Simulation summary

## Mo3Se4 (R-3), r2SCAN structure
r2SCAN results
ρ₀λ product along a (constant mean free path approximation): 64.9 ×10⁻¹⁶ Ω m²
ρλ along the c axis at constant λ: 100 ×10⁻¹⁶ Ω m²
ratio λ/⟨σ⟩ of mean free path to direction-averaged conductivity (constant λ): 73.6 ×10⁻¹⁶ Ω m²

## baddeleyite-type hafnium oxide, Sr substitutional on Hf, net spin 1 μB at charge -1 and 0 μB at charge -2
HSE06 results
remark: one charge is never the lowest (negative U); from an extrapolated curve; such values missed their lab check
relaxation energy in charge state -1, from the equilibrium geometry of charge state -2: 1.27 eV
Huang–Rhys S of the final charge state -1 after a vertical transition at the geometry of charge state -2: 39

## the reaction cyclo[C(CHCH)CCHCHCH]* + O* → cyclo[C(CCH)CCHCHCH]* + OH* on Ir(211)
r2SCAN+rVV10//rev-vdW-DF2 results
remark: not checked against measurements
energy change of the surface reaction, each species adsorbed on its own: -0.17 eV

## the reaction CO* → C* + O* on Ru(0001) precovered with 9.8 CO per nm², 1.02 nm² cell
optB88-vdW//rev-vdW-DF2 results
remark: the same calculation in rev-vdW-DF2 missed its lab check on clean surfaces' barriers
Ea from the adsorbed reactant: 2.54 eV
Ea,rev (from separately adsorbed products): 2.03 eV
transition-state energy relative to the gas-phase reactant: 0.88 eV
TS energy shift, covered minus clean surface, gas-referenced: 0.74 eV

## pristine surface of amorphous InGaZnO4, Al atom (bonded to O and 2 C, and to O of the surface) of intact adsorbed AlMe2(OiPr), coverage 0.86 per nm²
HSE06 ΔSCF on r2SCAN+rVV10 geometries results
remark: its lab check passed, but had no case like this; one small patch, and a learned potential made the glass; its calibration, in a metal, may not carry over
Al 2p3/2 XPS binding energy referred to the vacuum level of the surface before adsorption and calibrated to a single measured peak: 78.54 eV

## a single Ru adatom on one layer of pseudomorphic Pd on Mo(110)
transition-state theory on RPBE with r2SCAN+rVV10's prefactor results
remark: not checked against measurements; the added element's arrangement is assumed
jump rate per path along the easiest diffusion direction at 25 °C: 270000 s⁻¹
jump rate per path along the easiest diffusion direction at 100 °C: 7.1e+06 s⁻¹
jump rate per path along the easiest diffusion direction at 250 °C: 2.9e+08 s⁻¹
jump rate per path along the easiest diffusion direction at 400 °C: 2.2e+09 s⁻¹

## gaseous GeCl3(NEt2), name: trichloro(diethylamino)germane
ωB97M-V without VV10//ωB97X-D3(BJ) results
remark: not checked against measurements
static isotropic electronic polarizability α_iso: 19.0 Å^3

## gaseous WCp2H2, name: bis(cyclopentadienyl)dihydridotungsten
ωB97M-V//ωB97X-D3(BJ) results
remark: the ion is at best metastable
tungsten 5d content of the orbital containing the added electron in the relaxed negative ion: 54 %
carbon 2p content of the orbital containing the added electron in the relaxed negative ion: 34 %
hydrogen 1s content of the orbital containing the added electron in the relaxed negative ion: 6 %
root-mean-square orbital radius r_rms of the excess electron (relaxed anion): 2.0 Å

## gas-phase reaction ZrCl(NH2)3 → Zr(NH2)3 + Cl
PBE0-D3(BJ) results
remark: not checked against measurements
BDE_298: 502.6 kJ mol⁻¹
reaction entropy at 298 K and 1 bar: 130 J/(mol K)

## O vacancy occupied by a single H atom in amorphous In-Ga-Zn-O (In:Ga:Zn = 4:2:3)
HSE06 (relaxed in HSE06) results
remark: a learned potential made the glass; not checked against measurements
SD over sites of the vacancy-filling reaction energy per H atom, H2 gas as source, charge 0 before and +1 after filling, EF = E_CBM: 0.29 eV
SD over sites of the vacancy-filling reaction energy per H atom, H2 gas as source, charge +2 before and +1 after filling, EF = E_CBM: 0.31 eV

## pair of neutral Li and Xe atoms in vacuum, lowest electronic state found, head-on collision, by centre-of-mass energy
scalar-relativistic LDA results
remark: not checked against measurements
r_min at 1000 eV: 0.3421 Å
r_min at 3000 eV: 0.2078 Å

## methyl-terminated OSG (SiCOH) with Me/Si ≈ 0.67 (Si27C18O45H54 cell), reaction Si-O + HBr → Si-Br + H-O of one molecule with one Si-O bond, at one 1.62 Å bond picked as typical, with the attacked Si bonded to 4 O, and the leaving O to 2 Si at an angle of 139° to the bond
r2SCAN+rVV10 results
remark: barely checked against measurements; the glass is a bond-switching model; probably about 0.2 eV too low, to judge by coupled cluster on molecules
TS energy (relative to the isolated molecule and bare glass): 1.19 eV
barrier height from the molecule's lowest-energy configuration adjacent to the bond: 1.57 eV